Computed values

Crystal & Space group & Case & Method & Remark & Result \\
\hline
diamond cubic Si & - & substitutional bismuth dopant adjacent to nitrogen in an interstitial position, charge 0, Cs symmetry, local vibrational mode: the 2nd highest of 3 & HSE06 at r²SCAN's lattice & - & vibrational wavenumber in the harmonic approximation using a cell with 64 sites and a single k point 700 cm⁻¹ \\
alpha-quartz SiO$_{2}$ & P3$_{2}$21 & substitutional carbon impurity at the oxygen site adjacent to hydrogen in an interstitial position, charge -1, C1 symmetry, local vibrational mode: the 2nd highest of 2, a bend or wag of H across its bond to C, in a phonon gap & DFT-r2SCAN & its lab check passed, but had no case like this & harmonic vibrational frequency 927 cm⁻¹; vibrational frequency in the harmonic approximation with the defect's C labelled as ¹³C rather than ¹²C 926 cm⁻¹ \\